Pt2Al3 (space group P-3m1), Al vacancy, site of multiplicity 1 and symmetry -3m. by RPBE + dilute-defect thermodynamics with r2SCAN vibrations (remark: the same calculation in r2SCAN missed its lab check on diffusion in compounds) => log10 of the equilibrium concentration per lattice site at 400 °C (stoichiometric crystal) -11.4, log10 of the equilibrium concentration per lattice site at 400 °C (0.2 at.% excess Al) -15.1, log10 of the equilibrium concentration per lattice site at 400 °C (0.2 at.% excess Pt) -6.6
tetragonal Al3Ta (tantalum trialuminide) (space group I4/mmm, No. 139), Al_Ta defect, D022 structure by RPBE + dilute-defect thermodynamics with r2SCAN vibrations (remark: not checked against measurements) => log10 of the equilibrium concentration per lattice site at 400 °C (stoichiometric crystal) -14.3, log10 of the equilibrium concentration per lattice site at 400 °C (0.2 at.% excess Al) -6.8, log10 of the equilibrium concentration per lattice site at 400 °C (0.2 at.% excess Ta) -19.8
W5Si3 (space group I4/mcm), interstitial Si, Si-Si dumbbell on Si's site, oriented about ⟨001⟩ by RPBE + dilute-defect thermodynamics with r2SCAN vibrations (remark: not checked against measurements) => log10 of the equilibrium concentration per lattice site at 400 °C (stoichiometric crystal) -35.2, log10 of the equilibrium concentration per lattice site at 400 °C (0.2 at.% excess Si) -33.0, log10 of the equilibrium concentration per lattice site at 400 °C (0.2 at.% excess W) -36.0
cubic AuAl2 (gold dialuminide) (space group Fm-3m, No. 225), Al_Au defect by RPBE + dilute-defect thermodynamics with r2SCAN vibrations (remark: not checked against measurements) => log10 of the equilibrium concentration per lattice site at 400 °C (stoichiometric crystal) -8.2, log10 of the equilibrium concentration per lattice site at 400 °C (0.2 at.% excess Al) -2.7, log10 of the equilibrium concentration per lattice site at 400 °C (0.2 at.% excess Au) -13.8